Compound	Symmetry	Functional	Bulk modulus [GPa]
WN2	P63/mmc	r2SCAN meta-GGA	378